Simulation summary

Sn3SiC4 (P-43m, cubic) by DFT (PBEsol) → ne − no 0.000
BaSr3S4 (Pm-3m) by DFT (PBEsol) → ne − no 0.000
SrPbW2O8 (I-4, tetragonal) by DFT (PBEsol) → ne − no -0.031
CsRb2I3 (P-3m1, trigonal) by DFT (PBEsol) → ne − no 0.000
K8Te3Se (Pm-3m, cubic) by DFT (PBEsol) → ne − no 0.000
Al4SbAs3 (P-43m) by DFT-LDA → ne − no 0.000
LaLuV2O8 (I-4m2) by DFT (PBEsol) → ne − no 0.210
MgZnF4 (I41md, tetragonal) by DFT (PBEsol) → ne − no 0.020
Sr2MoWO8 (I-4) by DFT (PBEsol) → ne − no 0.013
magnesium oxide (MgO) (Fm-3m, cubic) by DFT-LDA → ne − no 0.000
rocksalt barium sulfide (Fm-3m, cubic), at 0.5 GPa by DFT-LDA → ne − no 0.000
Sr4H4Br3Cl (I4mm, tetragonal) by DFT (PBEsol) → ne − no 0.009